Computed values

Crystal & Space group & System & Method & Remark & Result \\
\hline
RbNiGaF6 & Imma & - & r²SCAN & - & largest spin moment on one atom 1.760 μB \\
NaBaTiBiO6 & F-43m & - & GGA-PBE & without LO-TO splitting & highest zone-center phonon frequency 727 cm⁻¹ \\
Eu3Pd4Ge4 & I-43m & - & PBE+U & - & largest spin moment on one atom 6.740 μB \\
AgNi4In & P-6m2 & - & GGA-PBEsol & - & density 9.711 g/cm³; mean distance to the nearest neighbour 2.452 Å; lattice constant a 4.239 Å; lattice constant c 5.026 Å; mean distance from the Ni site to its first shell of neighbours 2.677 Å \\
Na2Bi2O3Se & Imm2 & - & PBE+D3(BJ) & - & formation energy -1.0 eV per atom \\
VNi4As2 & P42/mnm & - & GGA-PBE & - & theoretical gap between filled and empty bands at the mesh's k-points, which can be wider than the band gap (0 if under 0.1 eV) 0.00 eV \\
Ti2VS4Se2 & P3m1 & biaxial ε∥ = -3%, (0001) plane & r²SCAN & - & density of states within about 0.2 eV of the Fermi level 0.296 states/eV per atom; spin polarisation near the Fermi level 25.61 %; largest spin moment on one atom 1.147 μB \\
Si7C3 & R3m & - & GFN1-xTB (tight binding) & doubtful: it relaxed to a cell whose proportions differ from the given one's by over 8% & elastic constant C33 301.6 GPa; elastic constant C44 59.09 GPa; Poisson's ratio (Hill average) 0.269; Vickers hardness (empirical estimate) 10.66 GPa; longitudinal speed of sound in a polycrystal 9.351 km/s; transverse speed of sound in a polycrystal 5.256 km/s \\
cadmium zirconate (CdZrO3) & Pm-3m & - & MACE-MPA-0 (machine-learned potential) & - & formation energy -2.2 eV per atom \\
Li2TaNbO6 & P4/m & - & GW (G0W0 from PBE) & - & theoretical smallest direct gap 3.451 eV \\
GeSi2O6 & C222 & uniaxially strained by +3% along [001] & rigid-ion Morse (force field) & - & energy relative to the unstrained cell 3.779 meV/atom; uniaxial stress, positive in tension 2.834 GPa \\
L12 Cu3Zn & - & - & GGA-PBEsol & - & theoretical band gap 0.0 eV \\
Al2AsSb & P3m1 & - & GGA-PBE & - & lowest optical phonon at the zone centre (negative if imaginary) 56.30 cm⁻¹ \\
CoIrAl5 & Cm & - & r²SCAN & - & density of states within about 0.2 eV of the Fermi level 0.400 states/eV per atom \\
wurtzite indium antimonide & - & biaxial ε∥ = +2.4%, (11-20) plane & rSCAN & - & energy relative to the unstrained cell 9.868 meV/atom; mean in-plane stress, positive in tension 1.878 GPa \\
NiRhCo2 & R-3m & - & MACE-MPA-0 (machine-learned potential) & - & bulk modulus 204 GPa \\